Simulation summary

[revTPSS] rock-salt TiN (Fm-3m): density of states within about 0.2 eV of the Fermi level = 0.410 states/eV per atom, mean Fermi velocity = 7.253 10⁵ m/s
[SCAN] YLuTa2O8 (P2), +1.2% isotropic strain within the (010) plane: computed band gap = 4.47 eV
[PBE] SrZn2As2 (P-3m1): volume = 23.1 Å³ per atom
[PBEsol] CsTlSnF6 (P3m1) (remark: doubtful): electron effective mass = 1.21 electron masses
[r²SCAN] ScFeGe (P-62m): magnetic moment = 0.90 μB per atom
[GLLB-SC] HfGe2TiO8 (C2/m), +2% biaxial strain in the (010) plane, other dimensions held: electron effective mass = 0.53 electron masses
[PBE] Eu3GaO (Pm-3m), uniaxial [111] strain of -1.5% (remark: doubtful): density of states within about 0.2 eV of the Fermi level = 1.988 states/eV per atom, spin polarisation near the Fermi level = 56.22 %
[PET-MAD-S 1.6 (machine-learned potential)] GaAlAsSb (R3m): lowest optical phonon at the zone centre (negative if imaginary) = 59.57 cm⁻¹